| crystal | system | theory | remark | result |
|---|---|---|---|---|
| reaction of HF with InF₂(H₂O)–OIn(OH)₂(H₂O) (model compound for In₂O₃) that cleaves the In–O linkage in aqueous solution | microsolvated by 3 extra waters, 1 mol/L etchant, metal binds the entering ligand first | ωB97M-V/SMD//B3LYP-D4 | this method missed its lab check; includes the metal's uptake of water; the metal may hold too few waters; forms with a further bridge, which can be much lower, were left out | ΔE_elec of the reactant complex vs. separated reactants -145.2 kJ/mol; Eel(TS1, In-F formation) − Eel(separated reactants) -121.9 kJ/mol; INT electronic energy vs. separated reactants (non-water ligand added to metal, target bond unbroken) -177.3 kJ/mol; relative electronic energy of transition state 2 (In-O scission and H transfer, separated reactants as zero) -128.2 kJ/mol; electronic energy ΔE of the product complex referenced to the free reactants -128.2 kJ/mol |
| reaction of aqueous HF plus H₃O⁺ that breaks the Zr–N bond in a ZrF₃-NHZr(OH)₃ cluster representing the oxidized surface of zirconium nitride | route starting with metal binding of the new group, in 1 M pre-associated etchant with 3 extra explicit solvent waters | ωB97M-V/SMD//B3LYP-D4 | this method missed its lab check; includes the metal's uptake of water; the metal may hold too few waters; forms with a further bridge, which can be much lower, were left out | ΔE_elec of the reactant complex vs. separated reactants -293.6 kJ/mol; Eel(TS1, Zr-F formation) − Eel(separated reactants) -278.4 kJ/mol; INT electronic energy vs. separated reactants (non-water ligand added to metal, target bond unbroken) -337.4 kJ/mol; relative electronic energy of transition state 2 (Zr-N scission and H transfer, separated reactants as zero) -269.9 kJ/mol; electronic energy ΔE of the product complex referenced to the free reactants -368.0 kJ/mol |
| the aqueous cleavage of the Ge-Si bond of GeH2(SiH3)-SiH3 (a cluster model of SiGe) by NH2O⁻ | 3 further explicit waters, etchant at 1 mol/L, direct path with no adduct | ωB97M-V/SMD//B3LYP-D4 | this method missed its lab check | ΔE_elec of the reactant complex vs. separated reactants -24.0 kJ/mol; ΔEel(INT, bond cleaved, new group on the central atom) vs. separated reactants 52.9 kJ/mol; electronic energy of the second transition state relative to the separated reactants (Ge-O forms and H transfer) 84.4 kJ/mol; electronic energy ΔE of the product complex referenced to the free reactants -29.2 kJ/mol |
| aqueous oxidation of the Si-Si bond of SiH(SiH3)2-SiH3 (a cluster model of silicon) by peracetic acid with HF | one-step oxidation mechanism, with 3 additional explicit waters, etchant as a preformed complex at 1 M | ωB97M-V/SMD//B3LYP-D4 | this method missed its lab check | ΔE_elec of the reactant complex vs. separated reactants -24.1 kJ/mol; electronic energy of the transition state relative to the separated reactants (2 Si-O bonds form, Si-Si breaks, O-O breaks and 2 H transfers) 69.1 kJ/mol; electronic energy ΔE of the product complex referenced to the free reactants -517.2 kJ/mol |
| the aqueous cleavage of the Ge-O bond of GeH2(GeH3)-OH (a cluster model of germanium) by HF2⁻ | 3 further explicit waters, etchant at 1 mol/L, associative path | ωB97M-V/SMD//B3LYP-D4 | this method missed its lab check | ΔE_elec of the reactant complex vs. separated reactants -35.2 kJ/mol; Eel(adduct intermediate) − Eel(separated reactants) -37.5 kJ/mol; electronic energy ΔE of the product complex referenced to the free reactants -54.8 kJ/mol |
| the aqueous cleavage of the Si-O bond of Si(NHSiH3)2(OH)-OSiH3 (a cluster model of silicon oxynitride) by HF2⁻ | 3 further explicit waters, etchant at 1 mol/L, associative path | ωB97M-V/SMD//B3LYP-D4 | this method missed its lab check | ΔE_elec of the reactant complex vs. separated reactants -49.6 kJ/mol; Eel(TS1, Si-F formation) − Eel(separated reactants) -30.4 kJ/mol; Eel(adduct intermediate) − Eel(separated reactants) -53.2 kJ/mol; relative electronic energy of transition state 2 (Si-O scission and H transfer, separated reactants as zero) -31.8 kJ/mol; electronic energy ΔE of the product complex referenced to the free reactants -75.7 kJ/mol |
| water-induced Ge–Sn bond scission in aqueous GeH₂(OH)-SnH₃ (a molecular model of GeSn) | direct pathway with no adduct intermediate, in pure water, 3 extra water molecules treated explicitly | ωB97M-V/SMD//B3LYP-D4 | this method missed its lab check | ΔE_elec of the reactant complex vs. separated reactants -30.8 kJ/mol; electronic energy of the first transition state relative to the separated reactants (Ge-O forms and Ge-Sn breaks) 84.4 kJ/mol; ΔEel(INT, bond cleaved, new group on the central atom) vs. separated reactants 64.5 kJ/mol; electronic energy of TS2 (H transfer) relative to the separated reactants 83.5 kJ/mol; electronic energy ΔE of the product complex referenced to the free reactants -11.0 kJ/mol |
| Ge-H bond cleavage in Ge(SiH₃)₂F-H (SiGe cluster model) by aqueous HF | associative attack at 1 molar etchant, with 3 more water molecules included explicitly | ωB97M-V/SMD//B3LYP-D4 | this method missed its lab check | ΔE_elec of the reactant complex vs. separated reactants -29.6 kJ/mol; ΔE_elec of TS1 (Ge–F formation, H transfer) vs. separated reactants -14.3 kJ/mol; Eel(adduct intermediate) − Eel(separated reactants) -14.2 kJ/mol; electronic energy of TS2 (Ge–H bond cleavage and H transfer) relative to separated reactants 79.9 kJ/mol; electronic energy ΔE of the product complex referenced to the free reactants -37.5 kJ/mol |
| the aqueous cleavage of the Si-N bond of Si(OH)2-NH in the ring Si(OH)2NH(SiH2NH)3 (a cluster model of silicon nitride) by H3PO4 | 3 further explicit waters, etchant at 1 mol/L, associative path | ωB97M-V/SMD//B3LYP-D4 | this method missed its lab check | ΔE_elec of the reactant complex vs. separated reactants -56.9 kJ/mol; Eel(TS1, Si-O formation) − Eel(separated reactants) -36.8 kJ/mol; Eel(adduct intermediate) − Eel(separated reactants) -81.3 kJ/mol; electronic energy of the silicon–nitrogen bond cleavage transition state (TS2) referenced to the infinitely separated reactants -56.4 kJ/mol; electronic energy ΔE of the product complex referenced to the free reactants -120.8 kJ/mol |
| the aqueous cleavage of the Ge-Si bond of Ge(OSiH3)(SiH3)2-SiH3 (a cluster model of SiGe under its native oxide) by OH⁻ | 3 further explicit waters, etchant at 1 mol/L, associative path | ωB97M-V/SMD//B3LYP-D4 | this method missed its lab check | ΔE_elec of the reactant complex vs. separated reactants -32.7 kJ/mol; ΔE_elec of TS1 (Ge–O formation, H transfer) vs. separated reactants -36.2 kJ/mol; Eel(INT1, adduct) − Eel(separated reactants) -63.5 kJ/mol; electronic energy of IM2 (bond cleaved, new group attached to the centre) with respect to the isolated reactants 15.5 kJ/mol; ΔEel of the H-transfer transition state TS3 vs. separated reactants 36.2 kJ/mol; electronic energy ΔE of the product complex referenced to the free reactants -60.2 kJ/mol |
| aqueous cleavage of the Si-P bond of SiH2(OH)-PH2 (a cluster model of phosphorus-doped silicon) by HF2⁻ | associative attack at 1 molar etchant, with 3 more water molecules included explicitly | ωB97M-V/SMD//B3LYP-D4 | this method missed its lab check | ΔE_elec of the reactant complex vs. separated reactants -33.2 kJ/mol; Eel(adduct intermediate) − Eel(separated reactants) -26.5 kJ/mol; relative electronic energy of transition state 2 (Si-P scission and H transfer, separated reactants as zero) -12.5 kJ/mol; electronic energy ΔE of the product complex referenced to the free reactants -137.3 kJ/mol |
| wet chemical oxidation of the Ga-As bond in GaAs (cluster model Ga(OH)₂(H₂O)-AsH₂) by aqueous Br₂ | with 3 extra water molecules treated explicitly, 1 mol L⁻¹ etchant, oxidation via a multistep mechanism | ωB97M-V/SMD//B3LYP-D4 | this method missed its lab check; includes the metal's uptake of water; the metal may hold too few waters | ΔE_elec of the reactant complex vs. separated reactants -63.4 kJ/mol; electronic energy of the first intermediate relative to the separated reactants (with the bond whole and no new group other than water on the metal after the oxidant has split) -209.3 kJ/mol; electronic energy of the second intermediate relative to the separated reactants (with the bond whole and no new group other than water on the metal after the oxidant has split) -235.0 kJ/mol; electronic energy of the third transition state relative to the separated reactants (Ga-Br forms, Ga-As breaks and As-Br breaks) -225.8 kJ/mol; electronic energy ΔE of the product complex referenced to the free reactants -311.8 kJ/mol |
| oxidation of GeH₃–SiH₃ (SiGe model cluster) at the Ge–Si bond by CH3COOOH(aq) | +3 explicit H2O, 1 M etchant, 1-step oxidation | ωB97M-V/SMD//B3LYP-D4 | this method missed its lab check | ΔE_elec of the reactant complex vs. separated reactants -27.4 kJ/mol; electronic energy of the transition state relative to the separated reactants (Ge-O forms, Si-O forms, Ge-Si breaks, O-O breaks and H transfer) 66.4 kJ/mol; electronic energy ΔE of the product complex referenced to the free reactants -467.6 kJ/mol |
| the aqueous cleavage of the Si-Si bond of SiH(SiH3)(OH)-SiH3 (a cluster model of silicon) by water (helped by H3PO4) | 3 further explicit waters, etchant at 1 mol/L, associative path | ωB97M-V/SMD//B3LYP-D4 | this method missed its lab check | ΔE_elec of the reactant complex vs. separated reactants -39.7 kJ/mol; ΔE_elec of TS1 (Si–O formation, H transfer) vs. separated reactants 34.6 kJ/mol; Eel(adduct intermediate) − Eel(separated reactants) 33.5 kJ/mol; electronic energy of the second transition state relative to the separated reactants (Si-Si breaks and 2 H transfers) 49.2 kJ/mol; electronic energy ΔE of the product complex referenced to the free reactants -122.8 kJ/mol |
| wet chemical oxidation of the In-Sb bond in InSb (cluster model InCl₂(H₂O)-SbH₂) by aqueous H₂O₂ | with 3 extra water molecules treated explicitly, 1 mol L⁻¹ etchant, oxidation via a multistep mechanism | ωB97M-V/SMD//B3LYP-D4 | this method missed its lab check; includes the metal's uptake of water; the metal may hold too few waters | ΔE_elec of the reactant complex vs. separated reactants -50.1 kJ/mol; electronic energy of the first intermediate relative to the separated reactants (with the bond whole and no new group other than water on the metal after the oxidant has split) -274.0 kJ/mol; electronic energy of TS2 (2 H transfers) relative to the separated reactants -257.9 kJ/mol; electronic energy of the second intermediate relative to the separated reactants (with the bond whole and no new group other than water on the metal after the oxidant has split) -310.5 kJ/mol; electronic energy ΔE of the product complex referenced to the free reactants -348.0 kJ/mol |
| the aqueous cleavage of the Si-O bond of SiF3-OPO(OH)2 (a cluster model of phosphosilicate glass) by HF2⁻ | 3 further explicit waters, etchant at 1 mol/L, associative path | ωB97M-V/SMD//B3LYP-D4 | this method missed its lab check | ΔE_elec of the reactant complex vs. separated reactants -83.2 kJ/mol; ΔE_elec of TS1 (Si–O formation, H transfer) vs. separated reactants -81.3 kJ/mol; Eel(INT1, adduct) − Eel(separated reactants) -105.3 kJ/mol; electronic energy of TS2 (2 H transfers) relative to the separated reactants -96.8 kJ/mol; electronic energy ΔE of intermediate 2 (adduct) referenced to the free reactants -116.5 kJ/mol; electronic energy of the third transition state relative to the separated reactants (Si-F forms and 3 H transfers) -101.1 kJ/mol |
| water-induced Si–Ge bond scission in aqueous Si(OH)₃-GeH₃ (a molecular model of SiGe) | in neat water with 3 additional explicit waters, associative route | ωB97M-V/SMD//B3LYP-D4 | this method missed its lab check | ΔE_elec of the reactant complex vs. separated reactants -40.1 kJ/mol; Eel(TS1, Si-O formation) − Eel(separated reactants) -1.6 kJ/mol; Eel(INT1, adduct) − Eel(separated reactants) -3.5 kJ/mol; relative electronic energy of transition state 2 (Si-Ge scission and H transfer, separated reactants as zero) 24.1 kJ/mol; electronic energy of IM2 (bond cleaved, new group attached to the centre) with respect to the isolated reactants -1.7 kJ/mol; ΔEel of the H-transfer transition state TS3 vs. separated reactants 1.9 kJ/mol |
| the aqueous cleavage of the Si-O bond of SiF2-O in the ring SiF2O(SiH2O)3 (a cluster model of SiO2) by F⁻ | 3 further explicit waters, etchant at 1 mol/L, associative path | ωB97M-V/SMD//B3LYP-D4 | this method missed its lab check | ΔE_elec of the reactant complex vs. separated reactants -62.4 kJ/mol; Eel(TS1, Si-F formation) − Eel(separated reactants) -61.5 kJ/mol; Eel(INT1, adduct) − Eel(separated reactants) -100.4 kJ/mol; TS2 electronic energy referenced to the free reactants (Si-O bond-forming step) -77.2 kJ/mol; electronic energy ΔE of intermediate 2 (adduct) referenced to the free reactants -96.5 kJ/mol; electronic energy change from the separate reactants to transition state 3 (3 hydrogen transfers) -49.7 kJ/mol |
| acid hydrolysis of the Si–N bond in the silicon nitride cluster model Si(OH)₃-NHSiF₃ by H₃O⁺ in aqueous solution | associative attack at 1 molar etchant, with 3 more water molecules included explicitly | ωB97M-V/SMD//B3LYP-D4 | this method missed its lab check; probably too high, as the hydronium must stay beside the bond | ΔE_elec of the reactant complex vs. separated reactants -39.4 kJ/mol; Eel(TS1, Si-O formation) − Eel(separated reactants) 12.5 kJ/mol; Eel(adduct intermediate) − Eel(separated reactants) -29.0 kJ/mol; relative electronic energy of transition state 2 (Si-N scission and H transfer, separated reactants as zero) -12.0 kJ/mol; electronic energy ΔE of the product complex referenced to the free reactants -61.1 kJ/mol |
| solution-phase oxidation by HO₂⁻ of the Si–Si linkage in Si(SiH₃)(OH)₂–SiH₃ (a cluster mimicking silicon, with water as solvent) | with 3 extra water molecules treated explicitly, 1 mol L⁻¹ etchant, oxidation via a multistep mechanism | ωB97M-V/SMD//B3LYP-D4 | this method missed its lab check | ΔE_elec of the reactant complex vs. separated reactants -77.1 kJ/mol; Eel(TS1, Si-O formation) − Eel(separated reactants) -55.0 kJ/mol; Eel(adduct intermediate) − Eel(separated reactants) -70.7 kJ/mol; electronic energy of the second transition state relative to the separated reactants (Si-O forms, Si-Si breaks, O-O breaks and 3 H transfers) -58.9 kJ/mol; electronic energy ΔE of the product complex referenced to the free reactants -623.4 kJ/mol |
| the aqueous cleavage of the Si-As bond of Si(OH)3-AsH2 (a cluster model of arsenic-doped silicon) by HF2⁻ | 3 further explicit waters, etchant at 1 mol/L, associative path | ωB97M-V/SMD//B3LYP-D4 | this method missed its lab check | ΔE_elec of the reactant complex vs. separated reactants -62.3 kJ/mol; Eel(TS1, Si-F formation) − Eel(separated reactants) 1.7 kJ/mol; Eel(INT1, adduct) − Eel(separated reactants) -39.5 kJ/mol; electronic energy of the silicon–arsenic bond cleavage transition state (TS2) referenced to the infinitely separated reactants -36.5 kJ/mol; electronic energy of IM2 (bond cleaved, new group attached to the centre) with respect to the isolated reactants -53.0 kJ/mol; ΔEel of the H-transfer transition state TS3 vs. separated reactants -47.4 kJ/mol |
| neutral hydrolysis of the B-F bond of [B(OH)₂F-F]⁻ in water | 3 further explicit waters, in pure water, dissociative path | ωB97M-V/SMD//B3LYP-D4 | this method missed its lab check | ΔE_elec of the reactant complex vs. separated reactants -39.1 kJ/mol; electronic energy of the first transition state relative to the separated reactants (B-F breaks) 13.2 kJ/mol; electronic energy of the intermediate relative to the separated reactants (with the bond broken and nothing in its place) -9.4 kJ/mol; TS2 electronic energy referenced to the free reactants (B-O bond-forming step) 6.8 kJ/mol; electronic energy ΔE of the product complex referenced to the free reactants -5.0 kJ/mol |
| oxidative reaction of HOCl with the Si–H bond of the silicon model cluster Si(SiH₃)₃–H in aqueous medium | +3 explicit H2O, 1 M etchant, 1-step oxidation | ωB97M-V/SMD//B3LYP-D4 | this method missed its lab check | ΔE_elec of the reactant complex vs. separated reactants -25.0 kJ/mol; electronic energy of the transition state relative to the separated reactants (Si-O forms, H-O forms, Si-H breaks, O-Cl breaks and 2 H transfers) 101.5 kJ/mol; electronic energy ΔE of the product complex referenced to the free reactants -375.1 kJ/mol |
| reaction of H₃PO₄ with Si(CH₃)(NH₂)₂–NHSiH₃ (model compound for SiCN) that cleaves the Si–N linkage in aqueous solution | associative attack at 1 molar etchant, with 3 more water molecules included explicitly | ωB97M-V/SMD//B3LYP-D4 | this method missed its lab check | ΔE_elec of the reactant complex vs. separated reactants -91.3 kJ/mol; Eel(TS1, Si-O formation) − Eel(separated reactants) -77.6 kJ/mol; Eel(INT1, adduct) − Eel(separated reactants) -114.5 kJ/mol; electronic energy of TS2 (2 H transfers) relative to the separated reactants -90.8 kJ/mol; electronic energy ΔE of intermediate 2 (adduct) referenced to the free reactants -150.6 kJ/mol; electronic energy change from the separate reactants to transition state 3 (2 hydrogen transfers) -85.3 kJ/mol |